Computed values

Crystal & Case & Method & Remark & Shortest Cl–Ir bond length between adsorbate and surface [Å] & Longest intra-adsorbate Cl-Si bond length [Å] \\
\hline
SiCl$_4$ on IrSi(011) (axes b < a < c), Si termination, precovered with 19.1 Ir per nm² & surface cell area 1.57 nm² & rev-vdW-DF2 & the surface itself rearranges & 2.57 & 2.09 \\